Sr8Be2GeSi5B4O28 (P-4) by HSE06 => calculated least direct gap 6.52 eV
(11-1)-oriented ordered SbBr2.5Cl0.5 surface (P1) by r2SCAN+rVV10 => surface energy 0.12 J/m²
Ga2Mg3Sc2B8 (P-6m2) by r2SCAN => net magnetic moment 0.00 μB per atom
PtGeO4 (Cmmm) by HSE06 => calculated least direct gap 1.25 eV